CO adsorbed on the Rh(211) surface precovered with 15.0 × 10^14 O atoms/cm², 1.07 nm² of surface per periodic cell | optB88-vdW//rev-vdW-DF2 (remark: the same calculation in rev-vdW-DF2 missed its lab check on clean surfaces; an adsorbed state may be short-lived; the search may have missed a lower arrangement of the layer) | adsorption energy (negative if bound): -0.95 eV | change in adsorption energy from the clean surface (positive if weaker): 1.16 eV
dissociation of PtH⁺ in vacuum into a neutral platinum atom and a singly charged hydrogen cation | ωB97M-V//ωB97X-D3(BJ) (remark: not checked against measurements; includes a large, rough spin-orbit shift; spin-contaminated; a ground state's spin is unsure; the ion may have a lower form) | dissociation energy at 0 K: 7.57 eV
amorphous Al2O3 with 7.2 OH per nm², reaction PhPO3H2 → C6H6O3P* + H* (by O-H scission; PhPO3H2 = phenylphosphonic acid), 1.11 nm² cell, gas at 10 Pa | transition-state theory on ωB97M-V//r2SCAN+rVV10 (remark: r2SCAN+rVV10 missed its lab check on sticking probabilities; a lower path may exist; includes a surface proton's move; one patch of a glass that a learned potential made; other bonds change too; the product can fall back, so it assumes a further step that takes 1 s; the slab has a lower form; with estimated vibrations) | log10 of the net rate per site in s⁻¹, ignoring competing reactions (150 °C): 1.3 | log10 of the net rate per site in s⁻¹, ignoring competing reactions (250 °C): 1.3 | log10 of the net rate per site in s⁻¹, ignoring competing reactions (350 °C): 1.3 | log10 of the net rate per site in s⁻¹, ignoring competing reactions (450 °C): 1.2
the reaction CH3CH* → CH2CH* + H* on Sc/Si-terminated ScSi(010) (axes c < a < b) | harmonic transition-state theory on r2SCAN+rVV10//rev-vdW-DF2 (remark: the same calculation in rev-vdW-DF2 missed its lab check on barriers) | log10 of the forward rate constant in s⁻¹ (200 °C): 8.2 | log10 of the forward rate constant in s⁻¹ (300 °C): 9.0 | log10 of the forward rate constant in s⁻¹ (400 °C): 9.5 | log10 of the backward rate constant in s⁻¹ (300 °C, per site at unit coverages): 4.8
Ir (space group Fm3̄m), free-standing 0.67 nm thick (111) film, slab of 3 atomic layers, ordered O adlayer (7.8 atoms/nm²) on the top surface | r2SCAN (remark: this method missed its lab check on elements' work functions; magnetic here, unlike the bulk, perhaps spuriously) | work function (mean of the top and bottom faces): 5.89 eV
H interstitial at Si₃N₄/polar GaN interfaces, 5.4 Å into the GaN from interface 2, the N face, (000-1), of GaN against Si3N4, bonded to 1 Ga + 1 N at charge +1, bonded to 3 Ga at charge -1 | HISS (remark: one site in one model; the H stays a proton, with its electrons on the stack's own atoms; the same calculation in HSE06 missed its lab check) | effective correlation energy U (charge 0): -1.71 eV
P_Mo defect 0.6 Å beneath the Si-terminated (110) surface of Mo₃Si, off-site relaxation of P | rev-vdW-DF2 | height of P above the clean surface's top atoms: 0.54 Å | displacement of P from the lattice site: 2.26 Å | distance from P to the nearest Si: 2.34 Å | distance from P to the nearest Mo: 2.54 Å | Bader charge of P: -0.68 e | largest displacement of a host atom: 0.11 Å
hydrogenated amorphous silicon carbonitride (SiCN:H) with 39% H (modelled as Si36N22C28H54), reaction Si-H + H2 → Si-H + H2 of one molecule with one Si-H bond, at one 1.5 Å bond picked as typical, with the attacked Si bonded to 1 H, 1 N and 2 C, and the leaving H to 1 Si | r2SCAN+rVV10 (remark: the glass is a bond-switching model) | zero-point correction to the energy of the molecule beside the bond before it reacts (relative to the free gas and the empty glass): 0.02 eV
Hf(NH)Br₂/HfN(100) with mixed Hf/N termination | rev-vdW-DF2 | net Bader charge on the adsorbate: -0.65 e | work function change on adsorption (one adsorbate per 1.03 nm²): 0.32 eV | highest harmonic wavenumber of the adsorbate: 3421 cm-1
amorphous Si3N4 with 4.3 NH2 and 4.3 NH per nm², reaction N-H* + SiMe3(NHSiMe3) → N-SiMe3* + SiMe3(NH2) (SiMe3(NHSiMe3) = hexamethyldisilazane), 1.16 nm² cell | HSE06-D3(BJ)//r2SCAN+rVV10 (remark: not checked against measurements; its edge-sharing tetrahedra may be unusually reactive; one patch of a glass that a learned potential made; the slab has a lower form) | reaction energy (from the separated reactants to the adsorbed products): -1.23 eV | reaction energy (from the separated reactants to the separated products): -0.30 eV | desorption energy of the gaseous product: 0.93 eV
gas-phase DEA reaction MoSCl₄ + e⁻ → MoCl₄ + S⁻ | PBE0-D3(BJ)//ωB97X-D3(BJ) (remark: not checked against measurements) | thermochemical threshold energy at 0 K: 0.63 eV
the third intermediate in the aqueous cleavage of the Si-N bond of Si(NHSiH3)2F-NHSiH3 (a cluster model of silicon nitride) by H2O2 (keeping its O-O bond), 3 further explicit waters, etchant at 1 mol/L, associative path; at this point: adduct | B3LYP-D4/C-PCM | Si-N distance (bond to the leaving group): 1.888 Å | Si-O distance (new bond): 1.796 Å | angle between the new bond and the bond to the leaving group: 88 degrees